Simulation summary

Task: estimate the r²SCAN result for Zr6AuSb2 (space group P-62m).
Answer: absorptive part of the interband relative permittivity at 0.5 eV 44, absorptive part of the interband relative permittivity at 0.75 eV 34, absorptive part of the interband relative permittivity at 1 eV 32, absorptive part of the interband relative permittivity at 1.25 eV 32, absorptive part of the interband relative permittivity at 1.5 eV 31 and absorptive part of the interband relative permittivity at 2 eV 21

Task: estimate the r²SCAN result for BaLaMg<sub>2</sub>Co (space group P4/mmm, no. 123).
Answer: ρ 4.42 g/cm^3